Simulation summary

- oxygen vacancy near the Al2O3/Si(001) interface, 6.7 Å into the amorphous Al2O3 from interface 2, the lower (001) face of Si against Al2O3, at a site bonded to 3 Al: TASK (remark: one site in one model; the same calculation in HSE06 missed its lab check) transition level above valence band of Si (+1/0) 0.99 eV
- amorphous indium gallium zinc oxide with an atomic ratio of In:Ga:Zn = 2:3:1, O atom (of a hydroxyl; neighbours Zn at 1.88 Å (which has 4 O), In at 2.11 Å (6 O); H at 0.980 Å; 0.98 Å from the defect) at interstitial H (charge -1; as a hydroxyl; nearest metals Zn at 2.3 Å, Ga at 2.5 Å, In at 2.7 Å, In at 3.0 Å and Ga at 3.1 Å): r2SCAN ΔSCF (remark: a learned potential made the glass; it may ionize in a larger cell; metals trap two of the electrons, and in HSE06 such forms are almost never as stable as charge +1; includes a lasting rearrangement of the glass; without the cell's charged background, about 0.2 eV higher per unit of positive charge) core-level O 1s binding-energy shift (relative to its element's mean in the defect-free film) 0.70 eV
- cubic Al8SbAs7 (space group F-43m), Ti_Al, an ordered alloy, on the 16e site with 4 As neighbours at a mean 2.48 Å: r2SCAN with HSE06 band edges (remark: such peaks were too low in GaN; this method missed its lab check on levels) emission peak if radiative (electron capture at charge +1) 0.82 eV
- interstitial-type O defect near the interface of an orthorhombic Hf0.5Zr0.5O2(100) layer on non-crystalline SiO2, 0.5 Å into the amorphous SiO2 from interface 2, bonded to 1 O + 1 Zr at charge 0, bonded to 1 Hf + 1 Si + 1 Zr at charge -2: HSE06 hybrid DFT (remark: one site in one model; a metastable level; the defect moves or rebonds away from this site; this method missed its lab check; includes rebonding) mass-weighted displacement ΔQ between the charge states (0/-1) 6.9 amu^½ Å